Calculated properties

Q: What does ωB97M-V/C-PCM//B3LYP-D4 give for the aqueous-phase hydrolysis of the Sn-O linkage by water in the Sn(OH)$_{2}$F-OSn(OH)$_{3}$ cluster representing SnO$_{2}$ (pure-water hydrolysis, 3 explicit water molecules added) (remark: this method missed its lab check; the change with temperature is unreliable; the metal has fewer neighbors than in many solids, so may react far more easily than its film; the metal may hold too few waters; ωB97M-V's barriers on metals are below measured ones; forms with a further bridge, which can be much lower, were left out)?
A: The log10(k$_{Eyring}$/s⁻¹) per bond at 80 °C in pure water is 7.0 and the log10(k$_{Eyring}$/s⁻¹) per bond at 160 °C in pure water is 8.1.